Calculated properties

wurtzite beryllium oxide in P6₃mc, pair made of a F substitutional on O and a F substitutional on O (FO–FO), charge 0, atom: Be with 1 F at 1.53 Å, 2 O at 1.63 to 1.68 Å and 1 Be at 2.16 Å, 1.4 Å from the defect
functional: r2SCAN
remark: leaves out electrons in basins with no nucleus
ground-state q_Bader(Be): 1.62 e
change in Be Bader charge relative to the perfect crystal: -0.10 e

WC in P-6m2, interstitial Be
functional: r2SCAN
Bader charge on Be: 1.44 e
local magnetic moment on Be: 0 μB
defect relaxation volume: 5.5 Å³
shortest beryllium-carbon distance: 1.72 Å

cubic niobium monocarbide in Fm-3m, Be substitutional on C (BeC)
functional: r2SCAN
Bader charge on Be: -0.01 e
local magnetic moment on Be: 0 μB
defect relaxation volume: 3.5 Å³
shortest beryllium-niobium distance: 2.33 Å

4H-SiC in P63mc, Be on Si's site next to O on C's site, 4H polytype, charge 0, on the C site with 4 Si at 1.88 to 1.90 Å and the Si site with 4 C at 1.88 to 1.89 Å, atom: Be with 3 C at 1.79 to 1.80 Å, part of the defect
functional: r2SCAN
ground-state q_Bader(Be): 1.64 e

tetragonal iridium oxide in P4₂/mnm, Be substitutional on O (BeO)
functional: r2SCAN
Bader charge on Be: 1.71 e
local magnetic moment on Be: 0 μB
defect relaxation volume: 1.9 Å³
shortest beryllium-oxygen distance: 1.61 Å

cubic Al1 Mo3 in Pm-3n, Be substitutional on Mo (BeMo)
functional: r2SCAN
Bader charge on Be: 1.21 e
local magnetic moment on Be: 0 μB
defect relaxation volume: -3.1 Å³
shortest beryllium-molybdenum distance: 2.48 Å
shortest beryllium-aluminum distance: 2.69 Å